Calculated properties

crystal; space group; theory; remark; volume [Å³ per atom]
AuGa2MnRh2Ti2; P-4m2, tetragonal; DFT-PBEsol; -; 14.0
Li4OS5Sn2; Cm, monoclinic; MACE-MPA-0+D3(BJ) (machine-learned potential); -; 19.5
B3Co6Ge2Hf3Si; Fmm2, orthorhombic; DFT-PBEsol; doubtful: it relaxed to a cell whose proportions differ from the given one's by over 8%; 11.7
CaNO2Ta; Pmc21, orthorhombic; DFT-PBEsol; -; 12.5
GeLaRh; C2/m, monoclinic; DFT-PBEsol; -; 21.4
AgScSrTe3; P21/m, monoclinic; DFT-r2SCAN; -; 30.0
PdSnTe4; P21/c, monoclinic; DFT-PBEsol; -; 28.4
AuCo2NaO4; C2/m, monoclinic; DFT-PBEsol; -; 10.8